First-principles data

Compound & Symmetry & Case & Theory & Result \\
\hline
MoS$_{6}$V$_{2}$ & R$\bar{3}$ & fixed MoSn$_{2}$S$_{6}$ cell & HSE06 & calculated band gap 0.00 eV \\
Rb3GaH6 & Fm-3m & - & PBEsol & energy of formation -0.12 eV per atom \\